Simulation summary

B2 ScAl (space group Pm-3m, cubic), +2.4% biaxial strain parallel to (001), zero out-of-plane strain
functional: PBEsol
average nearest-neighbour interatomic distance: 2.941 Å
shortest Al nearest-neighbour distance: 2.941 Å
d_max from Al to its first coordination shell: 2.941 Å

CdAl2O4 (space group Fd-3m), on the lattice of ZnAl2O4
functional: r2SCAN
average nearest-neighbour interatomic distance: 1.895 Å
Cd-site bond length averaged over the 4 nearest neighbours: 2.029 Å

Al3SbAs2 (space group P3m1), +4.5% shear strain between [11-20] and [1-100]
functional: PBE
average nearest-neighbour interatomic distance: 2.509 Å
shortest Al nearest-neighbour distance: 2.483 Å
d_max from Al to its first coordination shell: 2.684 Å

Ni2PClBr2, 2D sheet, ε_yy = +3%, other strain components zero, y in-plane and ⊥ shortest lattice vector
functional: PBEsol
average nearest-neighbour interatomic distance: 2.314 Å
z_max − z_min of the atomic positions: 5.135 Å
shortest Br nearest-neighbour distance: 2.375 Å
d_max from Br to its first coordination shell: 2.399 Å

orthorhombic lithium nitridoferrate(III) (space group Ibam, orthorhombic), +2.4% [010] uniaxial strain, lateral dimensions fixed
functional: PBEsol
average nearest-neighbour interatomic distance: 1.985 Å
shortest N nearest-neighbour distance: 1.895 Å
d_max from N to its first coordination shell: 2.169 Å

tetragonal CoPdPt2Ge2Si2 (space group I4mm, tetragonal), +1.5% biaxial strain parallel to (001), zero out-of-plane strain
functional: PBEsol
average nearest-neighbour interatomic distance: 2.419 Å
shortest Co nearest-neighbour distance: 2.295 Å
d_max from Co to its first coordination shell: 2.541 Å

monoclinic Pd2GeSi (space group P21/m, monoclinic), +2.25% biaxial strain parallel to (010), zero out-of-plane strain
functional: PBEsol
average nearest-neighbour interatomic distance: 2.475 Å
shortest Ge nearest-neighbour distance: 2.538 Å
d_max from Ge to its first coordination shell: 2.920 Å

PbSrTi2O6 (space group Amm2), on the lattice of BaSrTi2O6
functional: PBE
average nearest-neighbour interatomic distance: 2.031 Å
Pb-site bond length averaged over the 12 nearest neighbours: 2.870 Å

monoclinic V2Co3Cu3 (space group C2/m, monoclinic), -4.5% [001] uniaxial strain, lateral dimensions fixed
functional: PBEsol
average nearest-neighbour interatomic distance: 2.400 Å
shortest Co nearest-neighbour distance: 2.397 Å
d_max from Co to its first coordination shell: 2.589 Å

monoclinic Ge2Sn3SiN8 (space group Pm, monoclinic), +1.5% biaxial strain parallel to (100), zero out-of-plane strain
functional: r2SCAN
average nearest-neighbour interatomic distance: 1.877 Å
shortest N nearest-neighbour distance: 1.739 Å
d_max from N to its first coordination shell: 2.105 Å

cubic BaSrZr2O6 (space group Fm-3m, cubic), -2.4% biaxial strain parallel to (001), zero out-of-plane strain
functional: LDA
average nearest-neighbour interatomic distance: 2.190 Å
shortest Ba nearest-neighbour distance: 2.848 Å
d_max from Ba to its first coordination shell: 2.883 Å

tetragonal zinc orthosilicate (space group I-42d, tetragonal), -3% biaxial strain parallel to (001), zero out-of-plane strain
functional: PBE
average nearest-neighbour interatomic distance: 1.730 Å
shortest O nearest-neighbour distance: 1.641 Å
d_max from O to its first coordination shell: 1.641 Å

rhombohedral TiTa3 (space group R-3m, rhombohedral), at the lattice parameters of TiMo3
functional: PBEsol
average nearest-neighbour interatomic distance: 2.691 Å
Ta-site bond length averaged over the 8 nearest neighbours: 2.708 Å

monoclinic SnSi2CGe2 (space group Cm, monoclinic), shear strain of +2.25% between the [001] and [010] directions
functional: PBE
average nearest-neighbour interatomic distance: 2.147 Å
shortest Sn nearest-neighbour distance: 2.259 Å
d_max from Sn to its first coordination shell: 2.259 Å

tetragonal Li4AgBr5 (space group I4/mmm, tetragonal), at the lattice parameters of Li4AgCl5
functional: PBE
average nearest-neighbour interatomic distance: 2.582 Å
Br-site bond length averaged over the 6 nearest neighbours: 2.650 Å

cubic Mg3Y2As4 (space group P-43m, cubic), +1.5% biaxial strain parallel to (001), zero out-of-plane strain
functional: PBE
average nearest-neighbour interatomic distance: 2.772 Å
shortest Y nearest-neighbour distance: 2.744 Å
d_max from Y to its first coordination shell: 2.868 Å